{"formula": "orthorhombic SrHfO₃(001) deposited on 1L WSe₂", "xc": "r2SCAN+rVV10", "remark": "this method missed its lab check", "ion-clamped dielectric constant of the film perpendicular to its plane": 4.13}
{"formula": "monoclinic ScAl₃N₄(010) deposited on cubic Au(111)", "xc": "r2SCAN+rVV10", "remark": "this method missed its lab check", "ion-clamped dielectric constant of the film perpendicular to its plane": 4.81}
{"formula": "cubic Lu₂O₃(110) deposited on cubic Au(110)", "xc": "r2SCAN+rVV10", "remark": "this method missed its lab check", "ion-clamped dielectric constant of the film perpendicular to its plane": 3.93}
{"formula": "Fm-3m MgO(100) on P42/mnm MoO2(001)", "xc": "r2SCAN+rVV10", "remark": "this method missed its lab check", "ion-clamped dielectric constant of the film perpendicular to its plane": 3.02}
{"formula": "orthorhombic Si₂N₂O(110) deposited on hexagonal Ru(0001)", "xc": "r2SCAN+rVV10", "remark": "this method missed its lab check", "ion-clamped dielectric constant of the film perpendicular to its plane": 3.20}
{"formula": "R-3c AlF3(11-20) on Fm-3m Au(110)", "xc": "r2SCAN+rVV10", "remark": "this method missed its lab check", "ion-clamped dielectric constant of the film perpendicular to its plane": 1.98}
{"formula": "TiO₂(101) [P4₂/mnm] deposited on cubic Pt(111), which rearranged", "xc": "r2SCAN+rVV10", "remark": "this method missed its lab check", "ion-clamped dielectric constant of the film perpendicular to its plane": 7.45}
{"formula": "orthorhombic AlGaN₂(010) deposited on cubic Ta(100)", "xc": "r2SCAN+rVV10", "remark": "this method missed its lab check", "ion-clamped dielectric constant of the film perpendicular to its plane": 4.76}
{"formula": "orthorhombic LaLuO₃(100) deposited on hexagonal WN(101̄2)", "xc": "r2SCAN+rVV10", "remark": "this method missed its lab check", "ion-clamped dielectric constant of the film perpendicular to its plane": 4.44}
{"formula": "cubic SrF₂(111) deposited on cubic RuAl(111)", "xc": "r2SCAN+rVV10", "remark": "this method missed its lab check", "ion-clamped dielectric constant of the film perpendicular to its plane": 2.18}
{"formula": "monoclinic HfZrO₄(102̄) deposited on 1L WSe₂", "xc": "r2SCAN+rVV10", "remark": "this method missed its lab check", "ion-clamped dielectric constant of the film perpendicular to its plane": 4.85}
{"formula": "cubic BaF₂(110) deposited on 1L HfS₂", "xc": "r2SCAN+rVV10", "remark": "this method missed its lab check", "ion-clamped dielectric constant of the film perpendicular to its plane": 2.30}